Simulation summary

When W replacing Nb (WNb) in Cr3Si-type PtNb3 (site fraction 1/24) is calculated with AM05, the density of states within about 0.4 eV of the Fermi energy is 1.098 states/eV per atom.

When Cs3Cl2Br in P-3m1, trigonal is calculated with HSE06, the calculated VBM–CBM gap is 5.65 eV.

When a neutral Co antisite on the Ga site (CoGa) in ordered TiCoNiGa0.5Al0.5 in P-4m2, tetragonal (32-site supercell) is calculated with r²SCAN+rVV10, the density of states within about 0.4 eV of the Fermi energy is 0.389 states/eV per atom, the near-E_F spin polarization is 29.44 %, the net magnetic moment of the simulation cell (spin only) is 17.97 μ_B and the maximum local spin moment is 2.101 μ_B.

When Sn substituting for Sb (site 4 of 6) in a sheet of Sb2SSeTe (1 in 18) is calculated with PBEsol, the ΔE_sub is -0.03 eV.

When CoFe4Mn4 in I4/mmm, tetragonal is calculated with PBEsol+DMFT, the maximum PM-phase persistent d-shell moment is 1.631 μ_B and the max. instantaneous d moment is 2.520 μ_B.

We ran PBEsol on ScTiAg4 in P4/mmm and found that its volume per atom is 17.2 Å³ per atom.

When the (10-11) face of Hf2CN4 in P-3m1, trigonal (14.2 Å slab) is calculated with HSE06, the calculated VBM–CBM gap is 3.72 eV.

When Cd substituting for In in InGaP2 in R-3m (1 in 8) is calculated with HSE06 (remark: doubtful: it includes the strain energy of another functional's geometry), the ΔE_sub is 0.80 eV.

We ran EAM (force field) on the (11-20) surface of Ag2Al7 in P-31m (7.6 Å film) and found that its surface formation energy is 1.06 J m-2.

When Nb2Fe2O7 in C2/m, monoclinic is calculated with PBEsol+DMFT, the maximum PM-phase persistent d-shell moment is 3.836 μ_B and the max. instantaneous d moment is 3.861 μ_B.

When GaCoRuGe in F-43m, cubic is calculated with HSE03, the density of states within about 0.4 eV of the Fermi energy is 0.328 states/eV per atom.

We ran r2SCAN on the (10-11) face of Ag2SrTe2 in P-3m1, trigonal (10.6 Å slab) and found that its calculated VBM–CBM gap is 1.57 eV.

We ran AM05 on Cd replacing Ag (CdAg) in CuAgAsO4 in I-4, tetragonal (site fraction 1/4) (remark: doubtful: the moment doesn't fit the electron count, so bands are partly filled on this k-mesh) and found that its net magnetic moment of the simulation cell (spin only) is 1.571 μ_B and its maximum local spin moment is 0.405 μ_B.

When InZnScMg in F-43m, cubic is calculated with r2SCAN, the a is 6.829 Å.

When Zn7V in Fm-3m, cubic is calculated with PBEsol, the density of states within about 0.4 eV of the Fermi energy is 0.446 states/eV per atom.

We ran r²SCAN+rVV10 on the (11-20) face of Ni2RhTe6 in P-31m, trigonal (10.1 Å slab) and found that its density of states within about 0.2 eV of the Fermi energy is 0.528 states/eV per atom.

When a (110)-oriented film of AlRhFeHf (about 9 Å thick, with gallium in place of the outermost aluminum) is calculated with HSE06, the density of states within about 0.2 eV of the Fermi energy is 0.283 states/eV per atom, the near-E_F spin polarization is 38.32 % and the maximum local spin moment is 2.592 μ_B.

We ran PBEsol on Pd replacing Ag (PdAg) in Ag2Au2Sr in I4/mmm, tetragonal (site fraction 1/10) and found that its ΔE_sub is -0.25 eV.

We ran LAK on a neutral Ar interstitial in SrPt5 in P6/mmm (36-atom cell) and found that its density of states within about 0.4 eV of the Fermi energy is 0.618 states/eV per atom.

When a neutral O vacancy (next to 1 Al and 1 Hf) in Sr3HfAl2O9 in P-3m1 (45-atom cell) is calculated with PBEsol (remark: doubtful: the cell isn't fully relaxed), the density of states within about 0.4 eV of the Fermi energy is 0.463 states/eV per atom.

We ran PBEsol on Co replacing Ir (Co_Ir) (site 2 of 2) in Ir4MnV3 in Cmmm, orthorhombic (site fraction 1/16) (remark: doubtful) and found that its ΔE_sub is 0.57 eV.

When Rh replacing Co (RhCo) in AlCoIrMg in F-43m, cubic (site fraction 1/8) is calculated with PBEsol, the ΔE_sub is -1.17 eV.

We ran r2SCAN on the (001) face of Cu6PdPt5 in P2/m, monoclinic (13.0 Å slab) and found that its calculated VBM–CBM gap is 0.00 eV.

When the (110) face of Ni3PtFe3Mn in P4mm, tetragonal (3.7 Å slab) is calculated with r2SCAN, the mean nearest-neighbor separation is 2.433 Å, the slab thickness d between the centres of the outermost atoms is 2.112 Å and the minimum atomic pair distance r_min is 2.368 Å.

When AlAg2BaSe4 in I222, orthorhombic is calculated with r²SCAN+SOC (remark: doubtful: it includes the strain energy of another functional's geometry), the formation energy is -1.01 eV per atom.

When Bi substituting for S in 2H-NbS2 in P63/mmc (1 in 16) is calculated with r²SCAN+SOC (remark: doubtful: the cells may differ in a second way, such as a distortion that only some of them made, so their differences needn't come from the stated change), the density of states within about 0.4 eV of the Fermi energy is 0.591 states/eV per atom.

We ran r²SCAN+D3(BJ) on a sheet of NbF4 in I4/mmm (3 layers) and found that its cleavage energy is 0.43 J m-2.

When BiPbPd5 in P4/mmm, tetragonal is calculated with PBEsol+DMFT, the maximum PM-phase persistent d-shell moment is 0.014 μ_B, the max. instantaneous d moment is 0.665 μ_B and the m*/m_band is 1.025.

We ran HSE06 on Ga replacing Si (GaSi) (4-fold site) in Ce2Si7 in Cmmm, orthorhombic (site fraction 1/28) (remark: doubtful: it includes the strain energy of another functional's geometry) and found that its ΔE_sub is 0.07 eV.

When Al replacing Fe (AlFe) in Heusler Co2FeGe (site fraction 1/8) is calculated with SevenNet-0 (machine-learned potential), the ΔE_sub is -0.75 eV.

We ran HSE06 on Zn replacing Cd (ZnCd) (site 2 of 6) in CdO in P3m1, trigonal (site fraction 1/24) and found that its calculated widest DOS gap near the Fermi level E_F is 1.065 eV and its calculated occupied-unoccupied gap is 1.065 eV. As measured, undoped CdO (Fm-3m) has an optical gap of 2.5 eV (direct).

When Co7Fe5 in P3m1, trigonal is calculated with HSE06 (remark: doubtful), the formation energy is -0.01 eV per atom.